First-principles data

EAM (force field) predicts that PdPtAuCu2 [Cm] (at 10 GPa) has an average volume per atom of 13.1 Å³/atom.
DFT-HSE06 predicts that barium zinc bismuth phosphide (Ba4Zn2Bi3P) [Cm, No. 8] has an average volume per atom of 35.6 Å³/atom.
DFT-HSE06 predicts that Cs3KBeBi2 [R3m] has an average volume per atom of 50.7 Å³/atom.
r²SCAN+rVV10 predicts that scandium oxide (Sc2O) [P63mc, No. 186] has an average volume per atom of 15.4 Å³/atom.
DFT-PBEsol gives ordered BeHg2Te0.5Se2.5 [Cm, No. 8] an average volume per atom of 24.9 Å³/atom.
DFT-HSE06 predicts that CsNaCd2Sb2 [P-3m1] has an average volume per atom of 33.1 Å³/atom.
DFT-PBEsol predicts that Ti2Pd2NiCuZn2 [P-4m2, No. 115] has an average volume per atom of 13.6 Å³/atom.
DFT (LDA) predicts that rubidium lithium zinc fluoride (RbLiZnF6) [P312, No. 149] (+0.75% uniaxial strain along [0001]) has an average volume per atom of 13.8 Å³/atom.